First-principles data

[DFT-r2SCAN] B on Si's site with added H near the interface of pseudomorphic Si0.75Ge0.25 on Si(001), depth in Si0.75Ge0.25 = 0.7 Å, relative to interface 1 (remark: one site in one model; one charge is only metastable; the passivant doesn't stay bonded at the defect; the same calculation in HSE06 missed its lab check): transition level above valence band of Si0.75Ge0.25 (0/-1) = 1.46 eV, transition level above valence band of Si0.75Ge0.25 (0/-2) = 0.87 eV
[rev-vdW-DF2] bare Ta(110) substrate, ordered monolayer of the thiol C6H5F9S (R-SH → RS* + ½ H2, R = 1H,1H,2H,2H-perfluorohexyl), Γ = 2.61 molecules nm⁻², 1/cell (remark: not checked against measurements): reaction energy per molecule (from the uncoated surface and the gas, negative if favourable) = -3.32 eV, reaction energy per area (from the uncoated surface and the gas, negative if favourable) = -8.7 eV/nm², work function of the uncoated surface = 5.02 eV
[rev-vdW-DF2] the reaction SiH2Cl2* → SiH2Cl* + Cl* on Si-terminated C54-TiSi2(111) precovered with 15.4 F per nm², 1.36 nm² cell (remark: this method missed its lab check on clean surfaces' barriers; the surface itself rearranges; the layer rearranges into a lower form than its reference; the layer has a lower arrangement that the search missed; counts from the reactant's rearranged layer; may include a further rebuilding of the surface): activation barrier from the adsorbed reactant = 1.59 eV
[r2SCAN-D4/SMD//B3LYP-D4] aqueous GaCl2(H2O)-NH2 + HF reaction (Ga–N cleavage, GaN cluster model), with 3 extra explicit water molecules and 1 M etchant, route where the new group first attaches to the metal (remark: this method missed its lab check; the change with temperature is unreliable; the metal has fewer neighbors than in many solids, so may react far more easily than its film; the metal may hold too few waters; ωB97M-V's barriers on metals are below measured ones): log10 of the Eyring rate per bond in s⁻¹ (80 °C, 1 mol/L of etchant) = 6.0